Calculated properties

N1 Ti1 Zr3 (Pm-3m, #221); PBEsol; formation energy from the elements -0.8 eV atom⁻¹
B1 Ir4 Si1 (C2/m, #12); MACE-MPA-0 (machine-learned potential); formation energy from the elements -0.2 eV atom⁻¹